| formula | symmetry | system | method | remark | formation energy [eV] |
|---|---|---|---|---|---|
| Ti2SnN3Br | P4/mmm | neutral N vacancy (6-fold site), 28-atom cell, from the pure elements | GGA-PBE | doubtful: it includes the strain energy of another functional's geometry | 0.50 |
| HZO (HfZrO<sub>4</sub>) | P-4m2, #115 | neutral Zr<sub>i</sub> defect, under -0.75% of biaxial strain in the (001) plane, 24-atom cell, from the pure elements | DFT-LDA | doubtful | 2.90 |
| Ga<sub>2</sub>Al<sub>2</sub>PAs<sub>3</sub> | P3m1, #156 | neutral As<sub>Al</sub> defect (next to 1 As and 3 P), 32-atom cell, from the pure elements | GGA-PBE | - | 2.23 |
| shandite-type Ni<sub>3</sub>Sn<sub>2</sub>S<sub>2</sub> | - | neutral V<sub>S</sub> defect, 28-atom cell, from the pure elements | MACE-MPA-0 (machine-learned potential) | - | 1.94 |
| Ta<sub>4</sub>Co<sub>2</sub>N | Fd-3m, #227 | neutral Ta<sub>Co</sub> defect, 28-atom cell, from the pure elements | r²SCAN | doubtful: it includes the strain energy of another functional's geometry | 1.78 |
| Pb3ZrTi2O9 | Cmm2 | neutral O vacancy (next to 2 Ti), 30-atom cell, from the pure elements | GGA-PBEsol | doubtful: it relaxed to a cell whose proportions differ from the given one's by over 8% | 5.11 |
| Sn<sub>2</sub>Mo<sub>2</sub>S<sub>7</sub>Se | Pm, #6 | neutral V<sub>Sn</sub> defect (next to 6 S), 24-atom cell, from the pure elements | r2SCAN+rVV10 | doubtful: it includes the strain energy of another functional's geometry | 1.43 |
| Hf2WTiO8 | Cmmm | neutral O vacancy (next to 2 Hf and 1 Ti), 24-atom cell, from the pure elements | DFT-LDA | - | 7.24 |